| formula | space group | system | theory | remark | formation energy from the elements [eV atom⁻¹] | measured |
|---|---|---|---|---|---|---|
| PtNiAl3 | P3m1 | - | WC | doubtful: it includes the strain energy of another functional's geometry | -0.8 | - |
| rhombohedral Ba1 Co1 La2 | R3m | - | vdW-DF-cx | doubtful: it includes the strain energy of another functional's geometry | 0.0 | - |
| rhombohedral ordered ScTe0.5Se0.5 | R3m | - | HSE06 hybrid DFT | - | -1.6 | - |
| tetragonal ordered Mg0.2Cd0.8O | I4/m | - | r2SCAN+D3(BJ) | doubtful: it includes the strain energy of another functional's geometry | -1.6 | - |
| monoclinic Ba1 Hf1 O6 Pb1 Zr1 | Cm | - | AM05 | doubtful: it includes the strain energy of another functional's geometry | -2.9 | - |
| RuPtNi2 | I-4m2 | - | HSE06 hybrid DFT | doubtful: it includes the strain energy of another functional's geometry | 0.1 | - |
| monoclinic Mo1 Nb1 Pt2 Si6 W1 | Cm | - | optB88-vdW | doubtful: it includes the strain energy of another functional's geometry | -0.2 | - |
| triclinic As3 Ga3 In3 P2 Sb1 | P1 | - | r2SCAN meta-GGA | - | -0.4 | - |
| BaZrPd2Sb2 | P-3m1 | - | HSE06 hybrid DFT | doubtful: it includes the strain energy of another functional's geometry | -1.1 | - |
| trigonal Mg2 Pb1 S3 | P-3m1 | - | r2SCAN meta-GGA | - | -1.3 | - |
| monoclinic ordered WSe1.5Te0.5 | Pm | 2D sheet, 1-layer | SevenNet-l3i5 (machine-learned potential) | doubtful: it includes the strain energy of another functional's geometry | -0.4 | - |
| Zr3Pt2Se10 | C2/m | - | r2SCAN+D3(BJ) | - | -1.1 | - |
| tetragonal Mg5 Y1 | P4/mmm | - | TM | doubtful: it includes the strain energy of another functional's geometry | 0.0 | - |
| triclinic ordered NaInAs0.75P0.25 | P1 | - | r2SCAN meta-GGA | - | -0.5 | - |
| monoclinic ordered Y2GaSn0.5Ge1.5 | Cm | - | MACE-MPA-0 (machine-learned potential) | - | -0.7 | - |
| monoclinic Ga6 S6 Se2 Te1 | C2/m | - | rev-vdW-DF2 | - | -0.5 | - |
| cubic V3Si | - | - | MS1 | - | -0.4 | formation enthalpy -0.39028 eV/atom (298 K) |
| Ag2CdSiSSe3 | Cm | - | r2SCAN+D3(BJ)-ATM | - | -0.5 | - |
| tetragonal Ag3 Ba1 In1 | I4mm | - | DFT (PBEsol) | - | -0.2 | - |
| tetragonal Ag1 In2 Mn1 Se4 | I-42m | - | vdW-DF2 | doubtful: it includes the strain energy of another functional's geometry | -0.4 | - |
| Mg2CdHgSeTe3 | Pm | - | HSE06 hybrid DFT | - | -0.8 | - |
| orthorhombic ordered BaMgAl0.5Ga0.5 | Imma | - | PET-OMAD-S (machine-learned potential) | - | -0.2 | - |
| hexagonal Rh2 Sn3 | P63/mmc | - | vdW-DF3-opt1 | doubtful: it includes the strain energy of another functional's geometry | -0.4 | - |
| BiSbSe4 | P-1 | - | rev-vdW-DF2 | - | -0.2 | - |